Computed values

Calculations on InAlBi2 (space group Amm2) with DFT-r2SCAN (remark: doubtful: it includes the strain energy of another functional's geometry) yield an energy per atom referenced to the I-42d atomic arrangement of 9.138 meV atom⁻¹.